Computed values

Task: estimate the DFT-r2SCAN result for tetragonal CaSnS2 in P4/nmm (relaxed from the Pmn2_1 phase).
Answer: formation energy -1.41 eV per atom

Q: What does DFT-r2SCAN give for SrCaMgAsP in Cmc21?
A: The formation energy is -1.28 eV per atom.